Computed values

Within r2SCAN meta-GGA, a P interstitial defect (P<sub>i</sub>) in cubic gallium arsenide (charge state -1) is found to have a smallest eigenvalue of the on-site force-constant matrix of P of 6.0 eV/Å², an on-site IFC of P (intermediate axis) of 12.2 eV/Å² and an on-site IFC of P (stiffest axis) of 18.2 eV/Å².
A P interstitial defect (P<sub>i</sub>) in hexagonal gallium nitride (neutral charge state with 1 unpaired electron) was studied in r2SCAN meta-GGA, where its smallest eigenvalue of the on-site force-constant matrix of P equals 3.5 eV/Å², its on-site IFC of P (intermediate axis) equals 30.1 eV/Å² and its on-site IFC of P (stiffest axis) equals 45.1 eV/Å².
Within GGA-PBEsol, a P interstitial defect (P<sub>i</sub>) in β-gallium oxide (charge state +5) (remark: rough, as a distortion around the defect is nearly unstable) is found to have a smallest eigenvalue of the on-site force-constant matrix of P of 52.6 eV/Å², an on-site IFC of P (intermediate axis) of 54.4 eV/Å² and an on-site IFC of P (stiffest axis) of 61.3 eV/Å².